{"compound": "rock-salt yttrium nitride", "space_group": "Fm-3m, no. 225", "system": "-0.75% uniaxial strain parallel to [001]", "method": "r2SCAN", "energy relative to the unstrained cell [meV/atom]": 0.795, "uniaxial stress, positive in tension [GPa]": -2.354}
{"compound": "Al1 In6 P5 Sb2", "space_group": "R3m, no. 160", "system": "+1.2% isotropic strain within the (0001) plane", "method": "r2SCAN", "energy relative to the unstrained cell [meV/atom]": 2.977, "mean in-plane stress, positive in tension [GPa]": 1.447}
{"compound": "CaSiF6", "space_group": "R-3", "system": "+2% uniaxial strain along [0001], other dimensions held", "method": "PBEsol", "remark": "doubtful: the pseudopotential, basis or grid may have caused an error", "energy relative to the unstrained cell [meV/atom]": 0.149}
{"compound": "B4 Ta3 Ti1", "space_group": "Pmm2, no. 25", "system": "+1.2% uniaxial strain parallel to [001]", "method": "PET-OMat-S (machine-learned potential)", "energy relative to the unstrained cell [meV/atom]": 2.398, "uniaxial stress, positive in tension [GPa]": 5.528}
{"compound": "CoPtNiSi3", "space_group": "Pmm2", "system": "-2.4% uniaxial strain along [100]", "method": "PET-OMat-S (machine-learned potential)", "remark": "doubtful: it relaxed to a cell whose proportions differ from the given one's by over 8%", "energy relative to the unstrained cell [meV/atom]": 0.160, "uniaxial stress, positive in tension [GPa]": -0.208}
{"compound": "Ca3 Mn1 Ni1 O6", "space_group": "R-3c, no. 167", "system": "-3.6% isotropic strain within the (11-20) plane", "method": "MACE-MPA-0 (machine-learned potential)", "remark": "not the ground state", "energy relative to the unstrained cell [meV/atom]": 25.60, "mean in-plane stress, positive in tension [GPa]": -10.25}
{"compound": "C6 N6 O3", "space_group": "P21, no. 4", "system": "+1.5% isotropic strain within the (001) plane", "method": "rVV10", "energy relative to the unstrained cell [meV/atom]": 0.228, "mean in-plane stress, positive in tension [GPa]": 0.188}
{"compound": "Au4 Ti1", "space_group": "I4/m, no. 87", "system": "+1.5% uniaxial strain parallel to [110]", "method": "EAM (force field)", "energy relative to the unstrained cell [meV/atom]": 0.659, "uniaxial stress, positive in tension [GPa]": 0.774}
{"compound": "brownmillerite Sr2In2O5", "system": "-1.6% isotropic strain within the (100) plane", "method": "SevenNet-l3i5 (machine-learned potential)", "energy relative to the unstrained cell [meV/atom]": 3.866, "mean in-plane stress, positive in tension [GPa]": -2.414}
{"compound": "tetragonal perovskite strontium stannate", "system": "(001) biaxial strain, ε_∥ = +3%, ε_⊥ = 0", "method": "rigid-ion Morse (force field)", "energy relative to the unstrained cell [meV/atom]": 23.03, "mean in-plane stress, positive in tension [GPa]": 8.540}
{"compound": "As1 S3 Tl3", "space_group": "R3m, no. 160", "system": "-1.6% isotropic strain within the (0001) plane", "method": "LDA", "energy relative to the unstrained cell [meV/atom]": 1.963, "mean in-plane stress, positive in tension [GPa]": -0.807}
{"compound": "Ga1 Hf1 Ni1", "space_group": "P-62m, no. 189", "system": "under uniaxial strain of +3% in the [0001] direction, other dimensions fixed", "method": "PBEsol", "remark": "doubtful: the k-mesh, or the interpolation on it, may be too coarse", "energy relative to the unstrained cell [meV/atom]": 8.538, "uniaxial stress, positive in tension [GPa]": 5.660}
{"compound": "Ag3 Cu4 Pt1", "space_group": "Pmm2, no. 25", "system": "+1.5% isotropic strain within the (100) plane", "method": "MACE-MPA-0 (machine-learned potential)", "energy relative to the unstrained cell [meV/atom]": 1.995, "mean in-plane stress, positive in tension [GPa]": 1.356}
{"compound": "Ag2 F4 O2 Ru1", "space_group": "C2/m, no. 12", "system": "-2% isotropic strain within the (010) plane", "method": "r2SCAN", "energy relative to the unstrained cell [meV/atom]": 1.364, "mean in-plane stress, positive in tension [GPa]": -0.477}
{"compound": "Al4 Ga2 N3 P3", "space_group": "Cm, no. 8", "system": "-2% isotropic strain within the (100) plane", "method": "PBEsol", "energy relative to the unstrained cell [meV/atom]": 9.142, "mean in-plane stress, positive in tension [GPa]": -4.875}
{"compound": "Cl5 S1 Tl2 V1", "space_group": "I4mm, no. 107", "system": "+1% isotropic strain within the (001) plane", "method": "PET-OMat-S (machine-learned potential)", "energy relative to the unstrained cell [meV/atom]": 0.279, "mean in-plane stress, positive in tension [GPa]": 0.162}